Calculated properties

triclinic Al7LuGe8O28 (space group P1, no. 1), spin-unpolarized
functional: HSE06 hybrid DFT
density ρ: 4.45 g cm⁻³

monoclinic HgAg2GeSeS3 (space group Cm, no. 8), Ag-site Ni
functional: the study of a defect (r2SCAN, along one configuration coordinate)
defect emission linewidth (FWHM) at T = 300 K: 0.24 eV
total Huang-Rhys (HR) factor of the defect centre: 9.1

cubic SnHg3Ca (space group Pm-3m, no. 221)
functional: r2SCAN meta-GGA
density ρ: 9.86 g cm⁻³
energy above the convex hull of competing phases: 46 meV per atom
cohesive energy per atom: 1.66 eV/atom
density of states at the Fermi level: 0.60 per eV per atom

TlNbOI4 (space group C2), (001) surface
functional: r2SCAN+rVV10
specific surface energy: 0.2 J m⁻²

Ca2SiB2O7 (space group P-421m)
functional: r2SCAN meta-GGA
electronic contribution to the dielectric constant from r2SCAN: 2.99

orthorhombic RhNiGe (space group Pnma, no. 62), (101)-oriented surface, spin-unpolarized
functional: r2SCAN meta-GGA
electron work function: 4.8 eV

cubic NbK3Te4 (space group I-43m, no. 217)
functional: r2SCAN+rVV10
formation energy: -0.9 eV/atom

tetragonal In3ScS6 (space group I41/amd, no. 141)
functional: r2SCAN meta-GGA
density ρ: 4.07 g cm⁻³
energy above the convex hull of competing phases: 24 meV per atom
cohesive energy per atom: 4.00 eV/atom

triclinic Ru8RhSr7F48 (space group P1, no. 1)
functional: r2SCAN meta-GGA
remark: the magnetic order is undecided
net magnetization: 0.1 μB/atom

CsCl-type CuY, (110)-oriented surface, slab: large
functional: RPBE
RPBE-calculated adsorption energy E_ads for H2O: -0.58 eV
RPBE-calculated adsorption energy E_ads for NH3: -0.63 eV
DFT-RPBE adsorption energy of H2O relative to that of NH3: 0.051 eV

Sb3AsTe6 (space group Cm)
functional: r2SCAN+D4
vacuum potential step across an isolated monolayer: 0.01 eV

rhombohedral SnRb3Br6 (space group R-3, no. 148)
functional: r2SCAN meta-GGA
cell volume per atom: 41 Å3/atom